Calculated properties

An O atom (bonded to 1 In and 2 Ga; 3.44 Å from the defect) at an O vacancy holding one H (charge +1; as H on metal; the missing O was bonded to 3 In; nearest metals In at 2.0 Å, In at 2.1 Å, In at 2.4 Å, Ga at 3.1 Å and Zn at 3.3 Å) in amorphous indium gallium zinc oxide with an atomic ratio of In:Ga:Zn = 2:3:1 was studied in LAK on r2SCAN geometries (remark: such values missed their lab check; a learned potential made the glass), where its NQCC C_Q for ¹⁷O equals 3.96 MHz.